When arsenic on the nitrogen site in AlN (aluminum nitride) (charge +2, spin 1, about Cs symmetry, nucleus: Al with 3 N at 1.84 to 1.86 Å and 1 As at 2.31 Å, 2.31 Å from the atom with the most spin) is calculated with DD-PBE0 on HSE06 geometries, the ²⁷Al quadrupolar coupling constant is 11.4 MHz and the integrated spin magnetization in the atom's Voronoi volume is 0.021 electrons.